First-principles data

We ran DFT (PBE) on CdTe2Zn (P3m1, no. 156) and found that its lowest ω_opt(Γ) (< 0 if imaginary) is 34.18 cm⁻¹.
We ran DFT (PBEsol) on Zn2SSe (P-4m2) and found that its enthalpy of formation is -0.73 eV atom⁻¹.
When B2Ga4N3P3 (P3m1, no. 156) is calculated with rev-vdW-DF2, the electronic DOS in a window of about ±0.4 eV centered on the Fermi energy is 0.153 states/eV per atom.
We ran DFT (PBEsol) on VRuO4 (Cmmm) (+1% biaxial strain in the (001) plane) and found that its computed energy band gap is 0.00 eV.